Simulation summary

Q: What does DFT (r2SCAN) give for NaCuSe in P63mc?
A: The net magnetization is 0.00 μB/atom.